rVV10 predicts that MoSe8Ti2Zr (space group C2/m, monoclinic) (remark: without LO-TO splitting) has a highest Γ-point phonon frequency of 272 cm-1.
PET-OMAD-S+D3(BJ) (machine-learned potential) gives In6TeS2Se3 (space group Cm) (remark: without LO-TO splitting) a highest Γ-point phonon frequency of 292 cm-1.